Calculated properties

[HSE06 ΔSCF on r2SCAN+rVV10 geometries] α-cristobalite SiO2(101) surface with 4.9 single silanol groups per nm², C atom (in C12H16HfN; bonded to 3 H and C; one of 2 alike) of the adsorbed product of the step O-Hf(MeCp)2(OMe)* + NH3 → O-Hf(MeCp)2(NH2)* + MeOH (earlier: Hf(MeCp)2Me(OMe) binds at O-H and loses Me as CH4), adsorption density 0.61 nm⁻² (remark: not checked against measurements; the product may have lower forms): core-level C 1s binding-energy shift (relative to C bonded to 3 H and C in gaseous Hf(MeCp)2Me(OMe)) = 0.33 eV